ZrMo3CN (Imm2) / hybrid DFT (HSE06) (remark: doubtful: it includes the strain energy of another functional's geometry) / heat of formation -0.37 eV/atom
Hf3ZrC2N2 (Pmm2) / hybrid DFT (HSE06) (remark: doubtful: it includes the strain energy of another functional's geometry) / heat of formation -1.49 eV/atom
Ca2CdSO6 (R-3) / DFT (PBEsol) / heat of formation -1.90 eV/atom
half-Heusler TiIrAs (F-43m) / OFR2 / heat of formation -0.91 eV/atom
Al2Te3 (I41md) / PET-OMat-S (machine-learned potential) / heat of formation -0.44 eV/atom [experiment: Al2Te3 (phase not stated): formation enthalpy = -78 kcal/mol (298 K, combustion microbomb calorimetry)]
PbCd4Te4Se (Imm2) / DFT (PBEsol) / heat of formation -0.35 eV/atom
Pb4Hg2S3Se3 (C2/m) / rVV10 (remark: doubtful: it includes the strain energy of another functional's geometry) / heat of formation -0.42 eV/atom
In3P2As (P-4m2) / AM05 (remark: doubtful: it includes the strain energy of another functional's geometry) / heat of formation -0.21 eV/atom
Mg2Hf4CN (P-3m1) / DFT (PBEsol) / heat of formation -0.72 eV/atom
BaAl2Sn2 (I4/mmm) / DFT (LDA) / heat of formation -0.34 eV/atom
SrAu2Ga (R-3m) / DFT (PBEsol) / heat of formation -0.56 eV/atom
TaMoN2 (Pmma) / hybrid DFT (HSE06) (remark: doubtful: it includes the strain energy of another functional's geometry) / heat of formation -0.71 eV/atom
Cs2KInCl6 (R-3) / PET-OMAD-S+D3(BJ) (machine-learned potential) / heat of formation -1.85 eV/atom
K2HfH6 (P-62m) / WC / heat of formation -0.48 eV/atom
Cs2PdPt2Se4 (Fmmm) / DFT (PBEsol) / heat of formation -0.72 eV/atom
RuNiGaMg (Pmmm) / optB86b-vdW / heat of formation -0.27 eV/atom
Mo2TiSe6 (C2/m) / MS-B86bl (remark: doubtful: it includes the strain energy of another functional's geometry) / heat of formation -0.65 eV/atom
In3As2P (I-4m2) / DFT (PBEsol) / heat of formation -0.19 eV/atom
NaBeAs (P4/nmm) / PET-OMat-S+D3(BJ) (machine-learned potential) / heat of formation -0.39 eV/atom
BaCu3B2 (P6/mmm) / hybrid DFT (HSE06) (remark: doubtful: it includes the strain energy of another functional's geometry) / heat of formation 0.41 eV/atom
GaAl3N3P (Amm2) / hybrid DFT (HSE06) / heat of formation -0.83 eV/atom
Rb3Sc3Te4Se2 (C2/m) / DFT (r2SCAN) / heat of formation -1.60 eV/atom
MgSnP2O8 (C2/m) / r2SCAN+rVV10 / heat of formation -2.48 eV/atom
Ag3BiS4 (I-42m) / DFT (r2SCAN) / heat of formation -0.11 eV/atom